Crystal & Symmetry & Case & Functional & Remark & Result \\
\hline
AlCo$_{3}$ & P$\bar{6}$m2 & (11$\bar{2}$0) facet, 5.1 Å thick & EAM (force field) & - & surface formation energy 1.86 J/m² \\
In$_{2}$Rh & Fm$\bar{3}$m & - & PBEsol & - & DOS near E$_{F}$ (about ±0.2 eV) 0.514 states/eV per atom; Fermi-surface average of v$_{F}$ 8.493 10⁵ m/s \\
AlCuSe$_{2}$ & P4$_{2}$/m & (101) facet, 12.5 Å thick & PET-MAD-S 1.6 (machine-learned potential) & - & surface formation energy 0.37 J/m² \\
AlCuPt$_{2}$ & P4/mmm & point defect $\mathrm{Rh_{Pt}}$, substitution level 1/16 & r2SCAN+SOC & - & DOS near E$_{F}$ (about ±0.4 eV) 0.248 states/eV per atom \\
NbRu$_{2}$Ti & P4/mmm & (110) facet, 6.5 Å thick & PBEsol & - & surface formation energy 2.58 J/m² \\
La5B2N4O2 & P-1 & - & LDA & - & DOS near E$_{F}$ (about ±0.4 eV) 0.256 states/eV per atom \\
AgAu$_{6}$Sn$_{8}$ & R$\bar{3}$ & (0001) facet, 12.5 Å thick & r2SCAN+SOC & - & DOS near E$_{F}$ (about ±0.2 eV) 0.438 states/eV per atom \\
CrHfN$_{3}$Ti & P3m1 & neutral point defect $\mathrm{Va_{Hf}}$, 24 atoms per supercell & r2SCAN & not the ground state & DOS near E$_{F}$ (about ±0.4 eV) 0.252 states/eV per atom; spin polarisation of the electronic states near the Fermi level -11.66 %; largest single-site spin moment (m$_{max}$) 2.489 μ_B \\
Hg$_{2}$STe$_{3}$Zn$_{2}$ & Cm & (010) facet, 10.8 Å thick & HSE12 & - & E$_{vac}$ − E$_{CBM}$ 3.94 eV \\
GeIn$_{4}$S$_{3}$ & Pmmn & (100) facet, 5.5 Å thick & HSE06 & - & calculated energy gap 1.13 eV \\
OSZn$_{2}$ & I$\bar{4}$2d & - & HSE06 & - & ΔH$_{f}$ -1.19 eV per atom \\
HgTe$_{5}$Zn$_{4}$ & Imm2 & (100) facet, 6.5 Å thick & r2SCAN & - & surface formation energy 0.30 J/m² \\